Calculated properties

BeHg3S4 [No. 121], +1% biaxial (001) strain at constant perpendicular cell length | evGW0@r²SCAN | calculated E_g (direct): 1.324 eV
RbMgTeI [P3m1] | HSE06 hybrid DFT | calculated E_g (direct): 3.275 eV | hole conductivity effective mass (directional harmonic mean): 0.504 mₑ
CaIn2O4 [Fd-3m], on the lattice of CaY2O4 | DD-r²SCANH+SOC | calculated E_g (direct): 4.069 eV; vs lab value: unstrained CaIn2O4 (Pnma): band gap 3.2 eV (powder, approximate, RuO2-loaded photocatalyst)
HfSn2Se6 [No. 164] | rev-vdW-DF2 | calculated E_g (direct): 0.814 eV
rock-salt BaO [Fm-3m] | DFT (PBEsol) | calculated E_g (direct): 1.853 eV; vs lab value: smallest direct gap 3.98 eV (NaCl type, single crystal, 2 K, direct gap at X point)
PbBrI [No. 166] | HSE12s | calculated E_g (direct): 2.895 eV
Ba2LaNbO6 [No. 87], -1.6% strain applied along the [100] axis | DFT (PBEsol) | calculated E_g (direct): 3.250 eV
SnSi6C7 [No. 160] | HSE06 hybrid DFT | calculated E_g (direct): 3.406 eV